DFT results

Zr3GeO8 in I-42m by r2SCAN => r.m.s. amplitude of thermal vibration of Zr along the c-axis at T = 298 K 0.063 Å, rms vibrational amplitude of zirconium in a direction perpendicular to c at 298 K 0.061 Å, r.m.s. amplitude of thermal vibration of Ge along the c-axis at T = 298 K 0.062 Å, rms vibrational amplitude of germanium in a direction perpendicular to c at 298 K 0.057 Å, r.m.s. amplitude of thermal vibration of O along the c-axis at T = 298 K 0.075 Å, rms vibrational amplitude of oxygen in a direction perpendicular to c at 298 K 0.078 Å
La2O2Te in I4/mmm by r2SCAN => r.m.s. amplitude of thermal vibration of La along the c-axis at T = 298 K 0.081 Å, rms vibrational amplitude of lanthanum in a direction perpendicular to c at 298 K 0.076 Å, r.m.s. amplitude of thermal vibration of O along the c-axis at T = 298 K 0.097 Å, rms vibrational amplitude of oxygen in a direction perpendicular to c at 298 K 0.081 Å, r.m.s. amplitude of thermal vibration of Te along the c-axis at T = 298 K 0.100 Å, rms vibrational amplitude of tellurium in a direction perpendicular to c at 298 K 0.102 Å
BaMg2Ga2N4 in Cm by r2SCAN => rms displacement of Ba along the a axis at 298 K 0.081 Å, rms displacement of Ba along the b axis at 298 K 0.077 Å, r.m.s. amplitude of thermal vibration of Ba along the c-axis at T = 298 K 0.082 Å, rms displacement of Mg along the a axis at 298 K 0.074 Å, rms displacement of Mg along the b axis at 298 K 0.068 Å, r.m.s. amplitude of thermal vibration of Mg along the c-axis at T = 298 K 0.079 Å
AgVO3 in R-3 by r2SCAN => r.m.s. amplitude of thermal vibration of Ag along the c-axis at T = 298 K 0.101 Å, rms vibrational amplitude of silver in a direction perpendicular to c at 298 K 0.125 Å, r.m.s. amplitude of thermal vibration of V along the c-axis at T = 298 K 0.086 Å, rms vibrational amplitude of vanadium in a direction perpendicular to c at 298 K 0.096 Å, r.m.s. amplitude of thermal vibration of O along the c-axis at T = 298 K 0.107 Å, rms vibrational amplitude of oxygen in a direction perpendicular to c at 298 K 0.109 Å
SrCu2S2 in Pnma by r2SCAN => rms displacement of S along the a axis at 298 K 0.095 Å, rms displacement of S along the b axis at 298 K 0.091 Å, r.m.s. amplitude of thermal vibration of S along the c-axis at T = 298 K 0.085 Å
La3Nb2N6 in I4/mmm by r2SCAN => r.m.s. amplitude of thermal vibration of La along the c-axis at T = 298 K 0.069 Å, rms vibrational amplitude of lanthanum in a direction perpendicular to c at 298 K 0.076 Å, r.m.s. amplitude of thermal vibration of Nb along the c-axis at T = 298 K 0.061 Å, rms vibrational amplitude of niobium in a direction perpendicular to c at 298 K 0.055 Å, r.m.s. amplitude of thermal vibration of N along the c-axis at T = 298 K 0.093 Å, rms vibrational amplitude of nitrogen in a direction perpendicular to c at 298 K 0.100 Å
MgSeO3·2H2O in P21/c by r2SCAN => rms displacement of Mg along the a axis at 298 K 0.085 Å, rms displacement of Mg along the b axis at 298 K 0.088 Å, r.m.s. amplitude of thermal vibration of Mg along the c-axis at T = 298 K 0.097 Å, rms displacement of H along the a axis at 298 K 0.164 Å, rms displacement of H along the b axis at 298 K 0.164 Å, r.m.s. amplitude of thermal vibration of H along the c-axis at T = 298 K 0.168 Å
HfCuSiAs in P4/nmm by r2SCAN => r.m.s. amplitude of thermal vibration of As along the c-axis at T = 298 K 0.075 Å, rms vibrational amplitude of arsenic in a direction perpendicular to c at 298 K 0.063 Å